{"formula": "CoZnGe", "sg": "Amm2", "xc": "vdW-DF", "D(E) averaged from about 0.4 eV below to about 0.4 eV above EF [states/eV per atom]": 0.579}
{"formula": "tetragonal germanium phosphide", "xc": "WC", "D(E) averaged from about 0.4 eV below to about 0.4 eV above EF [states/eV per atom]": 0.216}
{"formula": "SmInTeSe", "sg": "R3m", "case": "1/1 superlattice", "xc": "PBEsol+SOC", "D(E) averaged from about 0.4 eV below to about 0.4 eV above EF [states/eV per atom]": 2.142, "largest on-site spin moment [Bohr magnetons]": 5.322, "maximum absolute m_orb over all atomic sites [Bohr magnetons]": 2.136}
{"formula": "CoIn2", "sg": "P4/mmm", "xc": "WC", "D(E) averaged from about 0.4 eV below to about 0.4 eV above EF [states/eV per atom]": 0.680}
{"formula": "CoAu2Ni2", "sg": "I4mm", "xc": "LDA", "D(E) averaged from about 0.4 eV below to about 0.4 eV above EF [states/eV per atom]": 1.188, "spin polarization around the Fermi energy [%]": -54.03, "largest on-site spin moment [Bohr magnetons]": 1.654}
{"formula": "Zn2CrWN4", "sg": "P3m1", "case": "2/2 superlattice", "xc": "WC", "D(E) averaged from about 0.4 eV below to about 0.4 eV above EF [states/eV per atom]": 0.133}
{"formula": "Mo2Pd3Au3", "sg": "Pmmm", "case": "1/1 superlattice", "xc": "LDA", "D(E) averaged from about 0.4 eV below to about 0.4 eV above EF [states/eV per atom]": 1.086}
{"formula": "SrCoPdGa", "sg": "Pmm2", "case": "1/1 superlattice", "xc": "rMS-RPBEl", "D(E) averaged from about 0.4 eV below to about 0.4 eV above EF [states/eV per atom]": 0.576, "spin polarization around the Fermi energy [%]": -34.18, "largest on-site spin moment [Bohr magnetons]": 1.437}